Calculated properties

short-circuited metal-insulator-metal stack (metal: Mo(110), insulator: wurtzite Al$_{0.67}$Sc$_{0.33}$N(0001)), 8 cation planes thick, ordered alloy with zigzag chains of the rarer cation, bcc Mo strained to fit the film, abrupt single-domain model, with Al in place of the metal of the electrode's first plane at its top interface, polarized toward the top interface, planes counted from the interface that the polarization points away from by r2SCAN+rVV10 (remark: not checked against measurements; an electrode reconstructed) -> mean cation Bader charge in cation plane 1 2.18 e, mean cation Bader charge in cation plane 2 2.22 e, mean cation Bader charge in cation plane 3 2.22 e, mean cation Bader charge in cation plane 4 2.22 e, mean cation Bader charge in cation plane 5 2.22 e, mean cation Bader charge in cation plane 6 2.22 e
a shorted capacitor of wurtzite Al0.86B0.14N (0001) between Ta(111) electrodes, 8 cation planes thick, ordered alloy with zigzag chains of the rarer cation, bcc Ta strained to fit the film, single domain, planes counted from the interface that the polarization points away from by r2SCAN+rVV10 (remark: not checked against measurements; an electrode reconstructed; an interface reacted) -> mean cation Bader charge in cation plane 1 2.36 e, mean cation Bader charge in cation plane 2 2.36 e, mean cation Bader charge in cation plane 3 2.36 e, mean cation Bader charge in cation plane 4 2.36 e, mean cation Bader charge in cation plane 5 2.36 e, mean cation Bader charge in cation plane 6 2.36 e
a shorted capacitor of tetragonal (P4mm) PbTiO3 (001) between Ni-ended NiAl(001) electrodes, 16 cation planes thick, ending in TiO2 below and PbO above, CsCl-type NiAl strained to fit the film, abrupt single-domain model, polarized toward the top interface, planes counted from the interface that the polarization points away from by r2SCAN+rVV10 (remark: not checked against measurements) -> mean cation Bader charge in cation plane 1 2.22 e, mean cation Bader charge in cation plane 2 1.43 e, mean cation Bader charge in cation plane 3 2.29 e, mean cation Bader charge in cation plane 4 1.43 e, mean cation Bader charge in cation plane 5 2.29 e, mean cation Bader charge in cation plane 6 1.43 e
short-circuited capacitor of tetragonal P4mm KNbO$_3$(001) with TiN(001) electrodes, 17 cation planes thick, ending in KO, rock-salt TiN strained to fit the film, started as one domain, polarity named as it started, planes counted from the interface that the polarization points away from by r2SCAN+rVV10 (remark: not checked against measurements; the electrode is strained by up to 6.0%; the film split into two opposed domains, so its polarization and field are only means) -> mean cation Bader charge in cation plane 1 0.80 e, mean cation Bader charge in cation plane 2 2.77 e, mean cation Bader charge in cation plane 3 0.83 e, mean cation Bader charge in cation plane 4 2.82 e, mean cation Bader charge in cation plane 5 0.83 e, mean cation Bader charge in cation plane 6 2.82 e
short-circuited Mo(110)/Hf$_{0.5}$Zr$_{0.5}$O$_2$(001)/Mo(110) capacitor with a polar Pca2_1 film, 8 cation planes thick, ordered alloy, bcc Mo strained to fit the film, abrupt single-domain model, polarization counted from cubic fluorite, with Hf in place of all the outermost cations at its top interface, polarized toward the top interface, planes counted from the interface that the polarization points away from by r2SCAN+rVV10 (remark: not checked against measurements) -> mean cation Bader charge in cation plane 1 2.45 e, mean cation Bader charge in cation plane 2 2.67 e, mean cation Bader charge in cation plane 3 2.67 e, mean cation Bader charge in cation plane 4 2.67 e, mean cation Bader charge in cation plane 5 2.67 e, mean cation Bader charge in cation plane 6 2.67 e
short-circuited Mo(110)/ZrO$_2$(001)/Mo(110) capacitor with a polar Pca2_1 film, 8 cation planes thick, bcc Mo strained to fit the film, abrupt single-domain model, polarization counted from cubic fluorite, with 1/2 O added and 1/2 H added for each outermost cation at its top interface, polarized away from the top interface, planes counted from the interface that the polarization points away from by r2SCAN+rVV10 (remark: not checked against measurements) -> mean cation Bader charge in cation plane 1 2.63 e, mean cation Bader charge in cation plane 2 2.68 e, mean cation Bader charge in cation plane 3 2.68 e, mean cation Bader charge in cation plane 4 2.68 e, mean cation Bader charge in cation plane 5 2.68 e, mean cation Bader charge in cation plane 6 2.68 e
capacitor at V = 0 (film: wurtzite ZnO (0001), both electrodes: TiC (111) with C termination), d = 8 cation planes, B1-phase TiC strained to be commensurate with the film, one domain, abrupt junctions, P pointing toward higher plane numbers by r2SCAN+rVV10 (remark: not checked against measurements; the electrode is strained by up to 5.7%; an electrode reconstructed) -> mean cation Bader charge in cation plane 1 1.24 e, mean cation Bader charge in cation plane 2 1.24 e, mean cation Bader charge in cation plane 3 1.25 e, mean cation Bader charge in cation plane 4 1.26 e, mean cation Bader charge in cation plane 5 1.26 e, mean cation Bader charge in cation plane 6 1.27 e
a shorted capacitor of tetragonal (P4mm) PbZr0.5Ti0.5O3 (001) between Rh(001) electrodes, 17 cation planes thick, ending in PbO, ordered alloy, fcc Rh strained to fit the film, single domain, planes counted from the interface that the polarization points away from by r2SCAN+rVV10 (remark: not checked against measurements; the electrode is strained by up to 6.0%; an interface reacted) -> mean cation Bader charge in cation plane 1 1.29 e, mean cation Bader charge in cation plane 2 2.43 e, mean cation Bader charge in cation plane 3 1.39 e, mean cation Bader charge in cation plane 4 2.45 e, mean cation Bader charge in cation plane 5 1.40 e, mean cation Bader charge in cation plane 6 2.45 e